Simulation summary

rhombohedral In$_2$HfBr$_6$ [R$\bar{3}$] by r²SCAN+rVV10 -> formation energy per atom -1.24 eV per atom
Co5CuGe3 [P63/mcm] by r2SCAN -> formation energy per atom 0.02 eV per atom
orthorhombic Ba$_2$Au$_3$Bi [Fmmm] by r2SCAN -> formation energy per atom -0.83 eV per atom
triclinic C$_2$H$_6$N$_4$S [P$\bar{1}$] by r²SCAN+rVV10 -> formation energy per atom -0.22 eV per atom
monoclinic Hf$_2$Ti$_4$Sn$_3$C$_3$ [C2/c] by r2SCAN -> formation energy per atom -0.80 eV per atom
hexagonal Hf$_6$SnSb$_2$ [P$\bar{6}$2m] by r2SCAN -> formation energy per atom -0.44 eV per atom
monoclinic Tl$_2$Cr$_2$SnSe$_6$ [C2/m] by r²SCAN+rVV10 -> formation energy per atom -0.66 eV per atom
Mg4FeO5 [P-1] by r²SCAN+U -> formation energy per atom -2.72 eV per atom
PdIn5 [Pmma] by r2SCAN -> formation energy per atom -0.22 eV per atom
monoclinic FeNiPt$_3$ [C2/c] by r2SCAN -> formation energy per atom -0.23 eV per atom
orthorhombic TaRuRhPt [Pmmm] by r2SCAN -> formation energy per atom -0.62 eV per atom
La6As2TeS3 [C2/m] by r²SCAN+rVV10 -> formation energy per atom -2.15 eV per atom
Rb3LiCd2H8 [P-3m1] by r2SCAN -> formation energy per atom -0.22 eV per atom
triclinic Ca$_3$Al$_2$TiSi$_3$O$_{13}$F$_2$ [P$\bar{1}$] by r2SCAN -> formation energy per atom -3.40 eV per atom
rhombohedral Ag$_3$CuF$_8$ [R$\bar{3}$m] by r2SCAN -> formation energy per atom -1.47 eV per atom
tetragonal Zr$_5$Co$_2$Rh [I4/mcm] by r2SCAN -> formation energy per atom -0.31 eV per atom
Sr2LaRuO6 [C2/m] by r2SCAN -> formation energy per atom -2.62 eV per atom
tetragonal Ti$_4$Rh$_5$Cu [P4/mmm] by r2SCAN -> formation energy per atom -0.73 eV per atom
monoclinic Ba$_3$O$_2$Br [P2$_1$/m] by r²SCAN+rVV10 -> formation energy per atom -2.51 eV per atom
orthorhombic Ag$_2$BiAlS$_4$ [Pmn2$_1$] by r2SCAN -> formation energy per atom -0.56 eV per atom
monoclinic Na$_2$MgHf$_2$S$_6$ [C2/m] by r2SCAN -> formation energy per atom -1.75 eV per atom
LaMg2MnN4 [Pmn21] by r2SCAN -> formation energy per atom -0.93 eV per atom
trigonal Zr$_6$C$_2$N [P$\bar{3}$1m] by r2SCAN -> formation energy per atom -0.91 eV per atom
Li2NiCo(PO4)2 [P21/m] by r²SCAN+U -> formation energy per atom -2.27 eV per atom